Q: What does r2SCAN+rVV10 give for Cs12GaGe4NbS18 (Cm)?
A: The volume per atom is 33.7 A^3/atom.

Task: estimate the r²SCAN result for NaWSi2 (P21/m).
Answer: ρ 5.45 g/cm3, decomposition energy (negative if stable) 51 meV per atom, energy of cohesion 4.78 eV atom⁻¹ and DOS at the Fermi level 0.24 per eV per atom

Q: What does r²SCAN give for zinc manganese oxide (ZnMnO2) (I-42d)?
A: The volume per atom is 12.3 A^3/atom.

Task: estimate the HSE06 result for potassium ruthenium oxide (K3RuO3) (P4_2/mnm).
Answer: computed Eg 3.15 eV

Q: What does PET-MAD, harmonic, on a structure that the potential relaxed and DFT didn't give for strontium zinc oxide (Sr4ZnO5) (Pca2_1)?
A: The frequency of the softest zone-centre optic mode with a machine-learning interatomic potential (negative when imaginary) is 22 cm⁻¹, the ω_max(Γ) (MLIP, no LO-TO splitting) is 610 cm⁻¹, the lowest cell-doubling zone-boundary phonon frequency (MLIP, imaginary modes shown as negative) is 11 cm⁻¹, the frequency of the most unstable phonon mode with a machine-learned interatomic potential (negative, or 0 if all modes are stable) is 0 cm⁻¹, the upper limit of the phonon spectrum predicted by an ML potential is 610 cm⁻¹ and the mean phonon frequency ⟨ω⟩ (MLIP) is 238 cm⁻¹.

Task: estimate the r²SCAN result for Ti5B8N (R-3m).
Answer: volume per atom 8.7 A^3/atom

Q: What does r²SCAN give for a (001)-oriented surface of zirconium platinum silicide (Zr4PtSi4) (C2/m)?
A: The γ_surf is 1.91 J m⁻².

Task: estimate the r²SCAN result for Ti2MnIn intermetallic (P4/mmm).
Answer: ρ 6.56 g/cm3, decomposition energy (negative if stable) -8 meV per atom, energy of cohesion 3.95 eV atom⁻¹ and DOS at the Fermi level 0.52 per eV per atom